Simulation summary

| crystal | space group | functional | remark | excess enthalpy over a mechanical mixture of Fm$\bar{3}$m MgO and Fm$\bar{3}$m CdO [meV per atom] |
|---|---|---|---|---|
| CdMg$_3$O$_4$ | Pm$\bar{3}$m, #221 | PBE+D3(BJ) | doubtful: it includes the strain energy of another functional's geometry | 132.3 |